Calculated properties

formula  space group  theory  result
HfZnPN  R-3m  r2SCAN  field gradient Vzz (Hf) 3.95 ×10²¹ V/m²; field gradient's asymmetry (Hf) 0.00; quadrupole coupling size (Hf) 322 MHz; highest NQR line (Hf) 69.0 MHz; field gradient Vzz (Zn) 4.15 ×10²¹ V/m²; field gradient's asymmetry (Zn) 0.00
Ba3CaRhO6  R-3c  r2SCAN  net moment 0.09 μB per atom